crystal & space group & case & functional & remark & result \\
\hline
MgTl2SiSe4 & I-42m & - & HSEsol & - & electron effective mass 0.29 electron masses \\
BiCrS3 & P-1 & - & TASK & - & largest spin moment on one atom 3.410 μB \\
CdSb6S8I4 & P-1 & - & HSE06 & doubtful: this method may have relaxed the cell to another structure than the given one & calculated widest gap near the Fermi level 1.914 eV; calculated gap between filled and empty levels 1.914 eV \\
GaMg$_{14}$Sn & P$\bar{6}$m2, #187 & neutral Mg self-interstitial, 32-site supercell & PBEsol & - & density of states within about 0.4 eV of the Fermi level 0.402 states/eV per atom \\
GaNi$_4$Ta & C2/m, #12 & (100)-oriented surface, t$_{film}$ = 6.4 Å & r2SCAN+rVV10 & - & work function 4.86 eV \\
CaPRu & - & (100) surface slab, thickness t ≈ 12 Å (ordered-cell indices), La substitution at the outermost Ca sites & r2SCAN & - & density of states within about 0.2 eV of the Fermi level 0.506 states/eV per atom \\
AsCd$_2$IMg$_2$Se$_2$ & P1, #1 & - & HSE06 & - & density 4.382 g/cm³; mean distance to the nearest neighbour 2.600 Å; lattice constant a 6.188 Å; lattice constant b 6.221 Å; lattice constant c 7.604 Å; mean distance from Cd to its 3 nearest neighbours 2.643 Å \\
strontium diphosphate & C2/m, #12 & (110)-oriented surface, t$_{film}$ = 5.7 Å & vdW-DF-C09 & - & calculated smallest direct gap 4.001 eV \\
CHf$_2$In$_2$Ti$_4$ & I4/mmm, #139 & neutral Ti-on-Hf antisite defect, 36 atoms per supercell, pure elements as reference & r2SCAN+SOC & doubtful: it includes the strain energy of another functional's geometry & formation energy 0.01 eV \\
GaRh$_2$V & I4/mmm, #139 & (100)-oriented surface, t$_{film}$ = 7.8 Å & PBEsol+DMFT & - & largest lasting moment of a d shell in the paramagnet 2.092 μB; largest instantaneous moment of a d shell 2.605 μB \\
In8Bi4SeS3 & C222 & - & AM05 & - & calculated band gap 0.00 eV \\
As$_9$BiIn$_8$ & P1, #1 & close dopant pair & r2SCAN+D3(BJ) & doubtful: it includes the strain energy of another functional's geometry & interaction energy of the pair (negative for attraction) 0.005 eV \\
TiRu2Ni & P4/mmm & - & PBEsol+DMFT & - & largest lasting moment of a d shell in the paramagnet 0.122 μB; largest instantaneous moment of a d shell 1.575 μB; mass enhancement of the quasiparticles 1.229 \\
In$_4$NO$_7$Sr$_2$ & P1, #1 & close dopant pair & r2SCAN & - & shortest distance between the two N atoms 2.785 Å \\
Sr3NBi & P63/mmc & (11-20) surface, 14.5 Å film & r2SCAN & - & work function 2.42 eV \\
AsPSb$_2$Sr$_6$ & Pmm2, #25 & - & r2SCAN & - & mean distance from P to its 7 nearest neighbours 3.133 Å \\
hexagonal CoGeMn & - & vanadium atom occupying a Mn lattice site, 1 in every 12 substituted & PET-OMat-S (machine-learned potential) & - & substitution energy -0.22 eV \\
Hf$_5$Pt$_3$ & P6$_3$/mcm, #193 & neutral missing Hf atom (5-fold site), 32-site supercell & PBEsol & - & density of states within about 0.4 eV of the Fermi level 0.900 states/eV per atom \\
gamma-indium monoselenide & - & Nb atom occupying a Se lattice site (site 1 of 2), 1 in every 14 substituted & r2SCAN+rVV10 & - & net spin moment of the cell 1 μB; largest spin moment on one atom 1.046 μB \\
WMoS2Te2 & P-3m1 & Br substituting for Te (site 2 of 2), 6.25% Br & r2SCAN+rVV10 & - & lattice constant a 3.326 Å; lattice constant c 26.90 Å; mean distance from the doped site to its 3 nearest neighbours 2.618 Å; change in volume per atom -0.366 % \\
Zr3PdNiCuAl3 & P-6 & neutral Ni-on-Zr antisite, 27-atom cell, from the pure elements & PBEsol & - & formation energy 1.94 eV \\
L21 InPd$_2$Sc & - & (110)-oriented surface, t$_{film}$ = 4.6 Å & WC & - & density of states within about 0.2 eV of the Fermi level 0.516 states/eV per atom \\
η-carbide-type Cu$_2$OTi$_4$ & - & Fe atom occupying a Ti lattice site (6-fold site), 1 in every 16 substituted & PBEsol & - & substitution energy 0.72 eV \\
Ca$_2$P$_3$Pt$_7$Sc & I$\bar{4}$m2, #119 & neutral Ne interstitial, 26 atoms per supercell, pure elements as reference & SevenNet-l3i5 (machine-learned potential) & - & formation energy 0.36 eV \\